Calculated properties

formula & symmetry & method & result \\
\hline
cubic Pd2RhSb & F-43m & DFT-r2SCAN & Sb 5p PDOS per atom integrated over occupied states 3.2; E_F-referenced center of mass of the occupied Sb 5p partial DOS -4.79 eV \\
NpI3Cl & Cmcm & r2SCAN+rVV10 & Np 6d PDOS per atom integrated over occupied states 2.2; Np 5f PDOS per atom integrated over occupied states 4.0; barycentre of the filled part of the Np 5f band referenced to the valence band edge E_v -0.91 eV; I 5p PDOS per atom integrated over occupied states 5.1; barycentre of the filled part of the I 5p band referenced to the valence band edge E_v -1.55 eV; Cl 3p PDOS per atom integrated over occupied states 5.2 \\
rhombohedral Sc3HfZr4N8 & R-3m & DFT-r2SCAN & N 2p PDOS per atom integrated over occupied states 4.2; E_F-referenced center of mass of the occupied N 2p partial DOS -4.93 eV \\
triclinic Ni4Pt2Ga & P1 & DFT-r2SCAN & Ga 4p PDOS per atom integrated over occupied states 2.6; E_F-referenced center of mass of the occupied Ga 4p partial DOS -4.55 eV \\
monoclinic C14H18BrNO4S & P21 & r2SCAN+rVV10 & C 2p PDOS per atom integrated over occupied states 2.8; barycentre of the filled part of the C 2p band referenced to the valence band edge E_v -4.13 eV; H 1s PDOS per atom integrated over occupied states 0.7; barycentre of the filled part of the H 1s band referenced to the valence band edge E_v -4.45 eV; O 2p PDOS per atom integrated over occupied states 4.6; barycentre of the filled part of the O 2p band referenced to the valence band edge E_v -3.13 eV \\
monoclinic AuNb2Se6 & C2/m & r2SCAN+rVV10 & Au 5d PDOS per atom integrated over occupied states 9.3; E_F-referenced center of mass of the occupied Au 5d partial DOS -5.45 eV; Nb 4d PDOS per atom integrated over occupied states 4.0; Se 4p PDOS per atom integrated over occupied states 4.3; E_F-referenced center of mass of the occupied Se 4p partial DOS -3.46 eV \\
rhombohedral BiAm3Sn4O14 & R-3m & DFT-r2SCAN & O 2p PDOS per atom integrated over occupied states 4.9; barycentre of the filled part of the O 2p band referenced to the valence band edge E_v -4.25 eV \\
orthorhombic Sc3Nb3Ru10B4 & Amm2 & DFT-r2SCAN & Sc 3d PDOS per atom integrated over occupied states 1.7; E_F-referenced center of mass of the occupied Sc 3d partial DOS -2.04 eV; Nb 4d PDOS per atom integrated over occupied states 4.0; E_F-referenced center of mass of the occupied Nb 4d partial DOS -2.84 eV; Ru 4d PDOS per atom integrated over occupied states 7.3; E_F-referenced center of mass of the occupied Ru 4d partial DOS -2.58 eV \\
rhombohedral TlVCl6 & R-3 & r2SCAN+rVV10 & Tl 6s PDOS per atom integrated over occupied states 1.9; barycentre of the filled part of the Tl 6s band referenced to the valence band edge E_v -2.82 eV; Tl 6p PDOS per atom integrated over occupied states 0.7; V 3d PDOS per atom integrated over occupied states 3.4; Cl 3p PDOS per atom integrated over occupied states 5.3; barycentre of the filled part of the Cl 3p band referenced to the valence band edge E_v -1.87 eV \\
orthorhombic Ba2Sn3Sb6 & Pnma & r2SCAN+rVV10 & Sb 5s PDOS per atom integrated over occupied states 1.7; barycentre of the filled part of the Sb 5s band referenced to the valence band edge E_v -9.25 eV; Sb 5p PDOS per atom integrated over occupied states 3.6; barycentre of the filled part of the Sb 5p band referenced to the valence band edge E_v -2.69 eV \\
Ca2GeO4 & P21/c & DFT-r2SCAN & Ge 4s PDOS per atom integrated over occupied states 0.5; barycentre of the filled part of the Ge 4s band referenced to the valence band edge E_v -6.37 eV; Ge 4p PDOS per atom integrated over occupied states 1.0; barycentre of the filled part of the Ge 4p band referenced to the valence band edge E_v -3.58 eV; O 2p PDOS per atom integrated over occupied states 5.2; barycentre of the filled part of the O 2p band referenced to the valence band edge E_v -1.87 eV \\
orthorhombic La2CuSbS5 & Ima2 & DFT-r2SCAN & La 5d PDOS per atom integrated over occupied states 1.8; La 4f PDOS per atom integrated over occupied states 0.2; barycentre of the filled part of the La 4f band referenced to the valence band edge E_v -1.55 eV; Cu 3d PDOS per atom integrated over occupied states 9.7; barycentre of the filled part of the Cu 3d band referenced to the valence band edge E_v -1.64 eV; Sb 5s PDOS per atom integrated over occupied states 1.8 \\
hexagonal ZrRhGe & P-62m & DFT-r2SCAN & Zr 4d PDOS per atom integrated over occupied states 2.9; E_F-referenced center of mass of the occupied Zr 4d partial DOS -2.90 eV; Rh 4d PDOS per atom integrated over occupied states 8.3; E_F-referenced center of mass of the occupied Rh 4d partial DOS -3.31 eV; Ge 4s PDOS per atom integrated over occupied states 1.4; E_F-referenced center of mass of the occupied Ge 4s partial DOS -9.52 eV \\
rhombohedral CaLaMg2Ag4 & R-3m & DFT-r2SCAN & La 5d PDOS per atom integrated over occupied states 2.9; E_F-referenced center of mass of the occupied La 5d partial DOS -1.83 eV; La 4f PDOS per atom integrated over occupied states 0.1; E_F-referenced center of mass of the occupied La 4f partial DOS -2.21 eV; Ag 4d PDOS per atom integrated over occupied states 9.8; E_F-referenced center of mass of the occupied Ag 4d partial DOS -5.01 eV \\
triclinic C14H10F2O4S2 & P-1 & r2SCAN+rVV10 & C 2p PDOS per atom integrated over occupied states 2.5; barycentre of the filled part of the C 2p band referenced to the valence band edge E_v -5.90 eV; H 1s PDOS per atom integrated over occupied states 0.7; barycentre of the filled part of the H 1s band referenced to the valence band edge E_v -6.09 eV; O 2p PDOS per atom integrated over occupied states 4.3; barycentre of the filled part of the O 2p band referenced to the valence band edge E_v -4.46 eV \\
triclinic C12H8CuN4O2 & P-1 & r2SCAN+rVV10 & Cu 3d PDOS per atom integrated over occupied states 9.3; barycentre of the filled part of the Cu 3d band referenced to the valence band edge E_v -2.23 eV; C 2p PDOS per atom integrated over occupied states 2.5; barycentre of the filled part of the C 2p band referenced to the valence band edge E_v -5.42 eV; O 2p PDOS per atom integrated over occupied states 4.6; barycentre of the filled part of the O 2p band referenced to the valence band edge E_v -4.70 eV \\